Simulation summary

[r²SCAN] InGa2B2P5 [R3m], Te substituting for P (site 5 of 5), 1 in 15: a = 3.668 angstrom, unit cell dimension c = 46.69 angstrom, mean dopant–nearest-neighbour distance = 2.275 angstrom, relative change in volume per atom = 2.257 %